Simulation summary

Hf3In2B4 in C2/m
functional: r²SCAN
density: 10.64 g/cm³
energy above competing phases: 66 meV/atom
cohesive energy: 6.14 eV/atom
states at Fermi level: 0.29 per eV per atom

KTl5In6Se12(201) surface in P4/nbm
functional: r2SCAN+rVV10
surface energy: 0.39 J/m2